{"formula": "solid Ti(C13H21)(Me)3 (C13H21 has SMILES CC(C)(C)c1cc[c-](C(C)(C)C)c1)", "case": "molecular crystal, P21/c symmetry, primitive-cell Z = 4, hypothetical structure with the Hf analogue as template", "xc": "rev-vdW-DF2", "average length of the Ti–C bonds [Å]": 2.287, "shortest intermolecular carbon–hydrogen contact distance [Å]": 2.66, "closest intermolecular H···H contact [Å]": 2.16, "closest intermolecular C···C contact [Å]": 3.61}
{"formula": "solid Ti(C15H27Si)2 (C15H27Si has SMILES Cc1c(C)c([Si](C)(C)C(C)(C)C)[c-](C)c1C)", "case": "molecular crystal, P21/c, Z = 2 (primitive cell), ordered model of the disordered structure", "xc": "rev-vdW-DF2", "average length of the Ti–C bonds [Å]": 2.355, "shortest intermolecular carbon–hydrogen contact distance [Å]": 2.58, "closest intermolecular H···H contact [Å]": 2.29, "closest intermolecular C···C contact [Å]": 3.57}